Calculated properties

[LAK on r2SCAN geometries] a-Ga2O3, Ga atom (bonded to 5 O at 1.85 to 2.02 Å) (the highest in coupling of 3 such), pristine structure from quench run 2 (remark: such values missed their lab check; a learned potential made the glass): ⁷¹Ga C_Q = -10.0 MHz
[HSE06 on r2SCAN geometries] a-InGaZnO4, Ga atom (bonded to 4 O; to 5 O without the defect; 2.36 Å from the defect) at an O vacancy (charge 0; the missing O was bonded to 2 In, 1 Ga and 1 Zn; nearest metals In at 2.0 Å, In at 2.1 Å, Ga at 2.4 Å, Zn at 2.4 Å and In at 3.2 Å) (remark: such values missed their lab check; a learned potential made the glass): ⁷¹Ga C_Q = -14.1 MHz
[LAK on r2SCAN geometries] amorphous oxide with a metal composition of In:Ga:Zn = 1:1:2, Ga atom (bonded to 4 O; 3.38 Å from the defect) at interstitial H (charge -1; as a hydroxyl; nearest metals Ga at 2.4 Å, In at 2.7 Å, In at 2.8 Å, Zn at 3.0 Å and In at 3.0 Å) (remark: such values missed their lab check; a learned potential made the glass; it may ionize in a larger cell; metals trap two of the electrons, and in HSE06 such forms are almost never as stable as charge +1; includes a lasting rearrangement of the glass): ⁷¹Ga C_Q = 11.5 MHz
[DFT (r2SCAN)] amorphous oxide with a metal composition of In:Ga:Zn = 3:1:2, Ga atom (neighbours O at 1.81, 1.84, 1.86 and 1.87 Å; nearest metal Zn at 3.00 Å; 3.27 Å from the defect) at interstitial H (charge +1; as a hydroxyl; nearest metals In at 2.5 Å, Zn at 2.5 Å, Zn at 2.5 Å, Ga at 2.7 Å and Ga at 3.0 Å) (remark: such values missed their lab check; a learned potential made the glass): ⁷¹Ga C_Q = -14.7 MHz, EFG asymmetry parameter η = 0.86
[HSE06 on r2SCAN geometries] amorphous In-Ga-Zn oxide (In:Ga:Zn = 1:3:2), Ga atom (bonded to 4 O; 3.73 Å from the defect) at interstitial H (charge -1; as H on metal; nearest metals Zn at 1.7 Å, Zn at 2.1 Å, Ga at 2.5 Å, In at 3.2 Å and Zn at 3.4 Å) (remark: such values missed their lab check; a learned potential made the glass; usually not the lowest form at this charge): ⁷¹Ga C_Q = 20.8 MHz
[DFT (r2SCAN)] amorphous oxide with a metal composition of In:Ga:Zn = 1:4:1, Ga atom (neighbours O at 1.82, 1.86 and 1.94 Å; H at 1.56 Å; nearest metal Ga at 3.02 Å; 1.56 Å from the defect) at an O vacancy holding one H (charge +1; as H on metal; the missing O was bonded to 3 Ga; nearest metals Ga at 1.8 Å, Ga at 2.3 Å, Ga at 2.8 Å, Ga at 3.0 Å and Ga at 3.1 Å) (remark: such values missed their lab check; a learned potential made the glass; the sign means little, as η is near 1): ⁷¹Ga C_Q = -25.5 MHz, EFG asymmetry parameter η = 0.92
[HSE06 on r2SCAN geometries] amorphous oxide with a metal composition of In:Ga:Zn = 1:1:4, Ga atom (neighbours O at 1.80, 1.82, 1.85 and 1.94 Å; nearest metal Zn at 2.67 Å; 3.08 Å from the defect) at an O vacancy (charge +2; the missing O was bonded to 2 Ga and 1 Zn; nearest metals Zn at 2.6 Å, Ga at 3.0 Å, Zn at 3.1 Å, Ga at 3.1 Å and In at 3.1 Å) (remark: such values missed their lab check; a learned potential made the glass; includes a lasting rearrangement of the glass): ⁷¹Ga C_Q = 23.0 MHz, EFG asymmetry parameter η = 0.65